{"compound": "CdS", "space_group": "P6_3mc", "system": "wurtzite phase, under uniaxial tensile stress in the [2-1-10] direction", "method": "DFT (r2SCAN)", "effective elastic modulus of the slowest sound wave at tensile strain ε = 17.5% [GPa]": 3.8}
{"compound": "NiSi2", "space_group": "Fm-3m", "system": "fluorite phase, (001)[110] shear deformation with the remaining strain components free to relax", "method": "DFT (r2SCAN)", "remark": "past the first instability in r2SCAN", "ρv² of the slowest elastic wave under 31.5% shear strain [GPa]": -0.7, "ρv² of the slowest elastic wave under 35% shear strain [GPa]": -9.0, "ρv² of the slowest elastic wave under 38.5% shear strain [GPa]": -17.3}